Computed values

According to DFT-HSE06, conduction electrons in CsSmS2 [P63/mmc] has a S at carrier concentration 1e+18 cm⁻³ and T = 600 K of -608 μV K⁻¹, a S at carrier concentration 1e+19 cm⁻³ and T = 600 K of -410 μV K⁻¹, a S at carrier concentration 1e+20 cm⁻³ and T = 600 K of -218 μV K⁻¹ and a S at carrier concentration 1e+21 cm⁻³ and T = 600 K of -68 μV K⁻¹.
According to r2SCAN + spin-orbit coupling, holes in C4H8Cl2GeO2 [C2/c] has a S at carrier concentration 1e+18 cm⁻³ and T = 600 K of 750 μV K⁻¹, a S at carrier concentration 1e+19 cm⁻³ and T = 600 K of 552 μV K⁻¹, a S at carrier concentration 1e+20 cm⁻³ and T = 600 K of 355 μV K⁻¹ and a S at carrier concentration 1e+21 cm⁻³ and T = 600 K of 162 μV K⁻¹.
According to r2SCAN + spin-orbit coupling, conduction electrons in Mg6CdZnO8 [P4/mmm] has a S at carrier concentration 1e+18 cm⁻³ and T = 600 K of -445 μV K⁻¹, a S at carrier concentration 1e+19 cm⁻³ and T = 600 K of -252 μV K⁻¹ and a S at carrier concentration 1e+20 cm⁻³ and T = 600 K of -92 μV K⁻¹.
At the r2SCAN + spin-orbit coupling level, holes in ZnAl2B28 [P1] (remark: The undoped crystal's own electrons and holes change the coefficient by 10 μV/K or more up to 10¹⁹ per cm³ at 900 K, and the second set's often at heavier doping and lower temperature too. Those values hang on the gap, and on giving electrons and holes the same relaxation time. r2SCAN usually makes a gap too narrow. HSE06 gives these bands a gap of 1.27 eV) shows a S at carrier concentration 1e+18 cm⁻³ and T = 600 K of 649 μV K⁻¹, a S at carrier concentration 1e+19 cm⁻³ and T = 600 K of 460 μV K⁻¹, a S at carrier concentration 1e+20 cm⁻³ and T = 600 K of 265 μV K⁻¹ and a S at carrier concentration 1e+21 cm⁻³ and T = 600 K of 90 μV K⁻¹.
At the HSE06 + spin-orbit coupling level, conduction electrons in C8H6Br2HgN4 [P21/c] shows a S at carrier concentration 1e+18 cm⁻³ and T = 600 K of -707 μV K⁻¹, a S at carrier concentration 1e+19 cm⁻³ and T = 600 K of -508 μV K⁻¹, a S at carrier concentration 1e+20 cm⁻³ and T = 600 K of -309 μV K⁻¹ and a S at carrier concentration 1e+21 cm⁻³ and T = 600 K of -104 μV K⁻¹.
According to r2SCAN + spin-orbit coupling, conduction electrons in BaAg2SiSeS3 [P1] has a S at carrier concentration 1e+18 cm⁻³ and T = 600 K of -427 μV K⁻¹, a S at carrier concentration 1e+19 cm⁻³ and T = 600 K of -236 μV K⁻¹ and a S at carrier concentration 1e+20 cm⁻³ and T = 600 K of -96 μV K⁻¹.
According to r2SCAN + spin-orbit coupling, holes in AuBS2 [C2/c] has a S at carrier concentration 1e+18 cm⁻³ and T = 600 K of 611 μV K⁻¹, a S at carrier concentration 1e+19 cm⁻³ and T = 600 K of 414 μV K⁻¹, a S at carrier concentration 1e+20 cm⁻³ and T = 600 K of 223 μV K⁻¹ and a S at carrier concentration 1e+21 cm⁻³ and T = 600 K of 69 μV K⁻¹.
According to HSE06 + spin-orbit coupling, conduction electrons in ZnPt3O6 [Cmmm] has a S at carrier concentration 1e+18 cm⁻³ and T = 600 K of -670 μV K⁻¹, a S at carrier concentration 1e+19 cm⁻³ and T = 600 K of -474 μV K⁻¹, a S at carrier concentration 1e+20 cm⁻³ and T = 600 K of -295 μV K⁻¹ and a S at carrier concentration 1e+21 cm⁻³ and T = 600 K of -160 μV K⁻¹.
At the HSE06 + spin-orbit coupling level, conduction electrons in Ca5Al2P6 [Pbam] shows a S at carrier concentration 1e+18 cm⁻³ and T = 600 K of -561 μV K⁻¹, a S at carrier concentration 1e+19 cm⁻³ and T = 600 K of -365 μV K⁻¹, a S at carrier concentration 1e+20 cm⁻³ and T = 600 K of -179 μV K⁻¹ and a S at carrier concentration 1e+21 cm⁻³ and T = 600 K of -33 μV K⁻¹.
At the r2SCAN + spin-orbit coupling level, conduction electrons in α-Sn2P2O7 shows a S at carrier concentration 1e+18 cm⁻³ and T = 600 K of -636 μV K⁻¹, a S at carrier concentration 1e+19 cm⁻³ and T = 600 K of -438 μV K⁻¹, a S at carrier concentration 1e+20 cm⁻³ and T = 600 K of -247 μV K⁻¹ and a S at carrier concentration 1e+21 cm⁻³ and T = 600 K of -90 μV K⁻¹.
According to HSE06 + spin-orbit coupling, holes in SbO2 [Pna21] has a S at carrier concentration 1e+18 cm⁻³ and T = 600 K of 722 μV K⁻¹, a S at carrier concentration 1e+19 cm⁻³ and T = 600 K of 524 μV K⁻¹, a S at carrier concentration 1e+20 cm⁻³ and T = 600 K of 328 μV K⁻¹ and a S at carrier concentration 1e+21 cm⁻³ and T = 600 K of 148 μV K⁻¹.
At the r2SCAN + spin-orbit coupling level, conduction electrons in Ag3SiF7 [Cm] shows a S at carrier concentration 1e+18 cm⁻³ and T = 600 K of -521 μV K⁻¹, a S at carrier concentration 1e+19 cm⁻³ and T = 600 K of -324 μV K⁻¹ and a S at carrier concentration 1e+20 cm⁻³ and T = 600 K of -145 μV K⁻¹.
According to r2SCAN + spin-orbit coupling, conduction electrons in NaTlO2 [R-3m] (remark: The undoped crystal's own electrons and holes change the coefficient by 10 μV/K or more up to 10¹⁸ per cm³ at 900 K, and the second set's often at heavier doping and lower temperature too. Those values hang on the gap, and on giving electrons and holes the same relaxation time. r2SCAN usually makes a gap too narrow. HSE06 gives these bands a gap of 1.80 eV) has a S at carrier concentration 1e+18 cm⁻³ and T = 600 K of -414 μV K⁻¹, a S at carrier concentration 1e+19 cm⁻³ and T = 600 K of -223 μV K⁻¹ and a S at carrier concentration 1e+20 cm⁻³ and T = 600 K of -77 μV K⁻¹.
According to r2SCAN + spin-orbit coupling, holes in MgZnS2 [P-4m2] has a S at carrier concentration 1e+18 cm⁻³ and T = 600 K of 739 μV K⁻¹, a S at carrier concentration 1e+19 cm⁻³ and T = 600 K of 541 μV K⁻¹, a S at carrier concentration 1e+20 cm⁻³ and T = 600 K of 344 μV K⁻¹ and a S at carrier concentration 1e+21 cm⁻³ and T = 600 K of 162 μV K⁻¹.
According to HSE06 + spin-orbit coupling, holes in PtSnSe [Pca21] has a S at carrier concentration 1e+18 cm⁻³ and T = 600 K of 638 μV K⁻¹, a S at carrier concentration 1e+19 cm⁻³ and T = 600 K of 457 μV K⁻¹, a S at carrier concentration 1e+20 cm⁻³ and T = 600 K of 266 μV K⁻¹ and a S at carrier concentration 1e+21 cm⁻³ and T = 600 K of 99 μV K⁻¹.
At the r2SCAN + spin-orbit coupling level, conduction electrons in Cs2SiP2 [Ibam] shows a S at carrier concentration 1e+18 cm⁻³ and T = 600 K of -702 μV K⁻¹, a S at carrier concentration 1e+19 cm⁻³ and T = 600 K of -504 μV K⁻¹, a S at carrier concentration 1e+20 cm⁻³ and T = 600 K of -308 μV K⁻¹ and a S at carrier concentration 1e+21 cm⁻³ and T = 600 K of -125 μV K⁻¹.
At the HSE06 + spin-orbit coupling level, holes in C4H5ON2I [P-1] shows a S at carrier concentration 1e+18 cm⁻³ and T = 600 K of 719 μV K⁻¹, a S at carrier concentration 1e+19 cm⁻³ and T = 600 K of 521 μV K⁻¹, a S at carrier concentration 1e+20 cm⁻³ and T = 600 K of 323 μV K⁻¹ and a S at carrier concentration 1e+21 cm⁻³ and T = 600 K of 131 μV K⁻¹.
At the r2SCAN + spin-orbit coupling level, conduction electrons in SrScO(AsO4) [C2/c] shows a S at carrier concentration 1e+18 cm⁻³ and T = 600 K of -499 μV K⁻¹, a S at carrier concentration 1e+19 cm⁻³ and T = 600 K of -304 μV K⁻¹ and a S at carrier concentration 1e+20 cm⁻³ and T = 600 K of -129 μV K⁻¹.
According to r2SCAN + spin-orbit coupling, conduction electrons in defect chalcopyrite HgIn2Se4 has a S at carrier concentration 1e+18 cm⁻³ and T = 600 K of -318 μV K⁻¹, a S at carrier concentration 1e+19 cm⁻³ and T = 600 K of -144 μV K⁻¹ and a S at carrier concentration 1e+20 cm⁻³ and T = 600 K of -47 μV K⁻¹.
According to r2SCAN + spin-orbit coupling, holes in AuI [P42/ncm] has a S at carrier concentration 1e+18 cm⁻³ and T = 600 K of 509 μV K⁻¹, a S at carrier concentration 1e+19 cm⁻³ and T = 600 K of 314 μV K⁻¹, a S at carrier concentration 1e+20 cm⁻³ and T = 600 K of 148 μV K⁻¹ and a S at carrier concentration 1e+21 cm⁻³ and T = 600 K of 91 μV K⁻¹.
At the r2SCAN + spin-orbit coupling level, electrons in ScNbO4 [C2/m] shows a S at carrier concentration 1e+18 cm⁻³ and T = 600 K of -609 μV K⁻¹, a S at carrier concentration 1e+19 cm⁻³ and T = 600 K of -411 μV K⁻¹, a S at carrier concentration 1e+20 cm⁻³ and T = 600 K of -221 μV K⁻¹ and a S at carrier concentration 1e+21 cm⁻³ and T = 600 K of -73 μV K⁻¹.
According to r2SCAN + spin-orbit coupling, holes in CaAgVO4 [Pnma] has a S at carrier concentration 1e+18 cm⁻³ and T = 600 K of 781 μV K⁻¹, a S at carrier concentration 1e+19 cm⁻³ and T = 600 K of 583 μV K⁻¹, a S at carrier concentration 1e+20 cm⁻³ and T = 600 K of 386 μV K⁻¹ and a S at carrier concentration 1e+21 cm⁻³ and T = 600 K of 193 μV K⁻¹.
According to r2SCAN + spin-orbit coupling, holes in PtSeS [P3m1] (remark: The undoped crystal's own electrons and holes change the coefficient by 10 μV/K or more up to 10¹⁸ per cm³ at 300 K, up to 10¹⁹ at 600 K and up to 10²⁰ at 900 K, and the second set's often at heavier doping and lower temperature too. Those values, of which some even have their sign reversed, hang on the gap, and on giving electrons and holes the same relaxation time. r2SCAN usually makes a gap too narrow. HSE06 gives these bands a gap of 0.58 eV) has a S at carrier concentration 1e+18 cm⁻³ and T = 600 K of -120 μV K⁻¹, a S at carrier concentration 1e+19 cm⁻³ and T = 600 K of 97 μV K⁻¹, a S at carrier concentration 1e+20 cm⁻³ and T = 600 K of 233 μV K⁻¹ and a S at carrier concentration 1e+21 cm⁻³ and T = 600 K of 86 μV K⁻¹.
At the HSE06 + spin-orbit coupling level, holes in Pb2VO2F5 [P-1] shows a S at carrier concentration 1e+18 cm⁻³ and T = 600 K of 720 μV K⁻¹, a S at carrier concentration 1e+19 cm⁻³ and T = 600 K of 521 μV K⁻¹, a S at carrier concentration 1e+20 cm⁻³ and T = 600 K of 324 μV K⁻¹ and a S at carrier concentration 1e+21 cm⁻³ and T = 600 K of 130 μV K⁻¹.
According to HSE06 + spin-orbit coupling, electrons in Sr3In4Pb [Cmcm] has a S at carrier concentration 1e+18 cm⁻³ and T = 600 K of 3 μV K⁻¹, a S at carrier concentration 1e+19 cm⁻³ and T = 600 K of 3 μV K⁻¹, a S at carrier concentration 1e+20 cm⁻³ and T = 600 K of 1 μV K⁻¹ and a S at carrier concentration 1e+21 cm⁻³ and T = 600 K of -17 μV K⁻¹.
According to r2SCAN + spin-orbit coupling, holes in zinc-blende InP [F-43m] has a S at carrier concentration 1e+18 cm⁻³ and T = 600 K of 627 μV K⁻¹, a S at carrier concentration 1e+19 cm⁻³ and T = 600 K of 430 μV K⁻¹, a S at carrier concentration 1e+20 cm⁻³ and T = 600 K of 240 μV K⁻¹ and a S at carrier concentration 1e+21 cm⁻³ and T = 600 K of 88 μV K⁻¹.
According to HSE06 + spin-orbit coupling, holes in MgZnSe2 [Pmc21] has a S at carrier concentration 1e+18 cm⁻³ and T = 600 K of 640 μV K⁻¹, a S at carrier concentration 1e+19 cm⁻³ and T = 600 K of 442 μV K⁻¹, a S at carrier concentration 1e+20 cm⁻³ and T = 600 K of 250 μV K⁻¹ and a S at carrier concentration 1e+21 cm⁻³ and T = 600 K of 93 μV K⁻¹.
According to r2SCAN + spin-orbit coupling, holes in KSe3 [C2] (remark: The undoped crystal's own electrons and holes change the coefficient by 10 μV/K or more up to 10¹⁸ per cm³ at 600 K and up to 10¹⁹ at 900 K, and the second set's often at heavier doping and lower temperature too. Those values, of which some even have their sign reversed, hang on the gap, and on giving electrons and holes the same relaxation time. r2SCAN usually makes a gap too narrow. HSE06 gives these bands a gap of 1.12 eV) has a S at carrier concentration 1e+18 cm⁻³ and T = 600 K of 528 μV K⁻¹, a S at carrier concentration 1e+19 cm⁻³ and T = 600 K of 382 μV K⁻¹, a S at carrier concentration 1e+20 cm⁻³ and T = 600 K of 197 μV K⁻¹ and a S at carrier concentration 1e+21 cm⁻³ and T = 600 K of 72 μV K⁻¹.
At the HSE06 + spin-orbit coupling level, electrons in AgAs2 [P21/c] shows a S at carrier concentration 1e+18 cm⁻³ and T = 600 K of -594 μV K⁻¹, a S at carrier concentration 1e+19 cm⁻³ and T = 600 K of -399 μV K⁻¹, a S at carrier concentration 1e+20 cm⁻³ and T = 600 K of -222 μV K⁻¹ and a S at carrier concentration 1e+21 cm⁻³ and T = 600 K of -82 μV K⁻¹.
According to HSE06 + spin-orbit coupling, conduction electrons in Y4C3 [I-43d] has a S at carrier concentration 1e+18 cm⁻³ and T = 600 K of -552 μV K⁻¹, a S at carrier concentration 1e+19 cm⁻³ and T = 600 K of -356 μV K⁻¹, a S at carrier concentration 1e+20 cm⁻³ and T = 600 K of -175 μV K⁻¹ and a S at carrier concentration 1e+21 cm⁻³ and T = 600 K of -64 μV K⁻¹.
According to HSE06 + spin-orbit coupling, electrons in NbFeSb [F-43m] has a S at carrier concentration 1e+18 cm⁻³ and T = 600 K of -548 μV K⁻¹, a S at carrier concentration 1e+19 cm⁻³ and T = 600 K of -352 μV K⁻¹, a S at carrier concentration 1e+20 cm⁻³ and T = 600 K of -169 μV K⁻¹ and a S at carrier concentration 1e+21 cm⁻³ and T = 600 K of -57 μV K⁻¹.
At the r2SCAN + spin-orbit coupling level, holes in AgAl5Te8 [P-42m] (remark: The undoped crystal's own electrons and holes change the coefficient by 10 μV/K or more up to 10¹⁸ per cm³ at 900 K, and the second set's often at heavier doping and lower temperature too. Those values hang on the gap, and on giving electrons and holes the same relaxation time. r2SCAN usually makes a gap too narrow. HSE06 gives these bands a gap of 1.63 eV) shows a S at carrier concentration 1e+18 cm⁻³ and T = 600 K of 690 μV K⁻¹, a S at carrier concentration 1e+19 cm⁻³ and T = 600 K of 492 μV K⁻¹, a S at carrier concentration 1e+20 cm⁻³ and T = 600 K of 294 μV K⁻¹ and a S at carrier concentration 1e+21 cm⁻³ and T = 600 K of 106 μV K⁻¹.